Crystal, Symmetry, Case, Method, Strain normal to the (0001) plane [%]
rhombohedral Hf₂Zr₃N₅, "R3̄m, #166", ε_biax = -3% in the (0001) plane, GGA-PBE, 2.632
trigonal In₃Te₂S, "P3̄m1, #164", ε_biax = -0.75% in the (0001) plane, r²SCAN, 0.948
GaBBi2, P3m1, +0.8% biaxial strain in the (0001) plane, GGA-PBE, -0.414
rhombohedral Li₂TaNbS₆, "R3, #146", ε_biax = +2% in the (0001) plane, GGA-PBE, -1.365
PtBi2, P31m, -1.2% biaxial strain in the (0001) plane, GGA-PBE, 1.420
trigonal Mg₄As₂O₉, "P3̄c1, #165", ε_biax = -3.6% in the (0001) plane, GGA-PBE, 1.717
hexagonal ZnLa₂P₂Te, "P6̄m2, #187", ε_biax = +0.75% in the (0001) plane, GGA-PBE, -0.617
rhombohedral Fe₃Co₃Si₂, "R3m, #160", ε_biax = -4.5% in the (0001) plane, GGA-PBEsol, 3.580
trigonal FePtNi, "P3m1, #156", ε_biax = +1% in the (0001) plane, GGA-PBEsol, -0.668
rhombohedral RuCo₂NiSi₈, "R3m, #160", ε_biax = +1.5% in the (0001) plane, GGA-PBE, -1.198
2H-SnS₂, -, ε_biax = +1.6% in the (0001) plane, PBE+D3(BJ), -1.556
Ga2TeSe, P-6m2, +1.2% biaxial strain in the (0001) plane, PBE+D3(BJ), -1.075
trigonal InAlSb₂, "P3m1, #156", ε_biax = +1% in the (0001) plane, GGA-PBEsol, -0.505
trigonal PtSeS, "P3m1, #156", ε_biax = +1.5% in the (0001) plane, r2SCAN+D3(BJ), -3.227
hexagonal Ru₃Pt, "P6̄m2, #187", ε_biax = -1.5% in the (0001) plane, GGA-PBEsol, 1.125
WMoS2Se2, P-6m2, +3.6% biaxial strain in the (0001) plane, PBE+D3(BJ), -1.300
trigonal Cd₃SSeTe, "P3m1, #156", ε_biax = +1.5% in the (0001) plane, r²SCAN, -1.259
rhombohedral Ca₃SiGe₅, "R3, #146", ε_biax = -0.8% in the (0001) plane, GGA-PBE, 0.710
rhombohedral HfTi₃NbN₅, "R3m, #160", ε_biax = -0.5% in the (0001) plane, GGA-PBE, 0.415
Ge2Sn, P3m1, -2.25% biaxial strain in the (0001) plane, GGA-PBE, 1.063
V2CoNiSi8, R3m, -1% biaxial strain in the (0001) plane, GGA-PBE, 0.546
SnSb2S2Te2, R3m, +2.4% biaxial strain in the (0001) plane, rev-vdW-DF2, -2.646
rhombohedral Cd₇S₆Se, "R3m, #160", ε_biax = -1% in the (0001) plane, GGA-PBE, 0.836
beta-Ge₃N₄, -, ε_biax = +1.5% in the (0001) plane, GGA-PBEsol, -0.683